Simulation summary

r²SCAN predicts that the (0001) surface of YbRhSn (P-62m) (ending in Yb3Rh over Rh2Sn3) has a work function of 3.00 eV.
r²SCAN gives ScZr6Co2 (Immm) a V/N of 20.3 Å³/atom.
r2SCAN with HSE06 band edges predicts that a Na monovacancy (V_Na) in Na2Cu4S3 (C2/m) (Wyckoff 4i, x = 0.31, y = 0, z = 0.16, growth conditions giving the defect its lowest formation energy) has an energy of defect formation with the Fermi level at the gap centre of 0.16 eV.
DD-RSH-CAM predicts that H in an interstitial position (H_i) in Ba2ZnF6 (I4/mmm) has a (+/-) defect level above the top of the valence band of 7.37 eV and a (+/-) defect level below the bottom of the conduction band of 3.73 eV.